First-principles data

Compound; System; Theory; Remark; Transition-state energy relative to the separated reactants [eV]; Transition-state energy relative to the adsorbed state [eV]
amorphous SiO2 with 4.1 OH per 100 Å² of surface; "reaction [C2H3O2]* + AlMe2(OiPr) → Me* + [C2H3O2]AlMe(OiPr) (AlMe2(OiPr) = isopropoxodimethylaluminium) at a full inhibitor layer of acetic acid (bound by AcOH + OH* → C2H3O2* + H2O; 3.4 per nm²), less one molecule per cell,, supercell area of 1.45 nm²"; rev-vdW-DF2//r2SCAN+rVV10; "not checked against measurements; a higher saddle may lie on the way; an unconfirmed saddle; one patch of a glass that a learned potential made; the slab has a lower form"; 0.30; 1.55